Simulation summary

TiCp2Me2 adsorbed on bare Cu(111), coverage 1.14 per nm², intact | r2SCAN+rVV10 | closest bonding distance of adsorbate H to surface Cu 2.12 angstrom | largest Ti-C bond length change upon adsorption -0.022 angstrom | largest C-H bond length change upon adsorption 0.015 angstrom